Ta4IrCu3 (Pmmm) | DFT (PBEsol) | lowest zone-center optical phonon frequency (negative if imaginary): 81.71 1/cm
W2Zr3 (I4/mmm) | DFT (PBEsol) | lowest zone-center optical phonon frequency (negative if imaginary): 62.55 1/cm
PbPt10Si (Pmmm) | DFT (PBEsol) | lowest zone-center optical phonon frequency (negative if imaginary): 38.86 1/cm
C28H20N2O4 (C2/c) | rVV10 | lowest zone-center optical phonon frequency (negative if imaginary): 29.92 1/cm
V6C3O (R3) | GFN1-xTB (tight binding) | lowest zone-center optical phonon frequency (negative if imaginary): 137.1 1/cm
ZnPbTe2 (R3m), +2% (0001) biaxial strain | rVV10 | lowest zone-center optical phonon frequency (negative if imaginary): 22.12 1/cm
Ni2Pd3Fe3 (Pmmm) | SevenNet-0 (machine-learned potential) | lowest zone-center optical phonon frequency (negative if imaginary): -29.10 1/cm
dhcp aluminium, +2.25% (0001) biaxial strain | EAM (force field) | lowest zone-center optical phonon frequency (negative if imaginary): 80.78 1/cm
HfSc3Ru6Ni2 (R3m) | PET-OMat-S (machine-learned potential) | lowest zone-center optical phonon frequency (negative if imaginary): 72.56 1/cm
BiCdBa6Sb (P-6) | SevenNet-0 (machine-learned potential) | lowest zone-center optical phonon frequency (negative if imaginary): 31.14 1/cm
Sn7Ge2Si5 (R3m) | PET-OMAD-S (machine-learned potential) | lowest zone-center optical phonon frequency (negative if imaginary): 24.24 1/cm
Al3AgBa (I4mm) | r2SCAN meta-GGA | lowest zone-center optical phonon frequency (negative if imaginary): 93.77 1/cm
ZrSi7C3Ge5 (R3m) | PET-MAD-S 1.6 (machine-learned potential) | lowest zone-center optical phonon frequency (negative if imaginary): 16.47 1/cm
Fe4TiMg (F-43m) | DFT-LDA | lowest zone-center optical phonon frequency (negative if imaginary): 195.8 1/cm
C2H6Cd (P21/c) | r²SCAN+D3(BJ) | lowest zone-center optical phonon frequency (negative if imaginary): 24.24 1/cm
Zn4Pt5Ni (P4/mmm) | DFT (PBEsol) | lowest zone-center optical phonon frequency (negative if imaginary): 42.92 1/cm